Calculated properties

Al3Ir4Fe in P4/mmm, neutral Al monovacancy (site 2 of 3), periodic cell with 32 atoms | r2SCAN+rVV10 | density of states within about 0.4 eV of the Fermi level: 0.164 states/eV per atom | spin polarisation near the Fermi level: 30.81 % | net spin moment of the cell: 17.69 μB | largest spin moment on one atom: 3.463 μB
CuAu in R-3m, Ni at the Au position, on 1 of 16 sublattice sites | PBEsol | density of states within about 0.4 eV of the Fermi level: 0.339 states/eV per atom
PtFe4 in I4/m, Co at the Pt position, on 1 of 5 sublattice sites | PBEsol | density of states within about 0.4 eV of the Fermi level: 0.813 states/eV per atom | spin polarisation near the Fermi level: -19.88 % | net spin moment of the cell: 55.74 μB | largest spin moment on one atom: 2.662 μB
MgPd2 in Pnma | LDA | density of states within about 0.4 eV of the Fermi level: 0.349 states/eV per atom